Simulation summary

- Co₃RhCu₄Al₈ (Imm2, orthorhombic): r2SCAN formation energy per atom -0.47 eV atom⁻¹